At the r²SCAN+rVV10 level, KTl2TaBr8 in P-1 shows an energy above hull (E_hull) of 55 meV atom⁻¹, a cohesive energy of the solid of 3.29 eV per atom, a ρ_calc of 5.17 g cm⁻³ and a DFT+SOC formation energy of -1.106 eV per atom.
At the HSE06 level, rhombohedral Ge8Te7Se(11-20) surface in R3m, No. 160 (terminated by Ge4Te3Se over Ge, from the bulk band edges) shows an ionisation energy of 4.75 eV.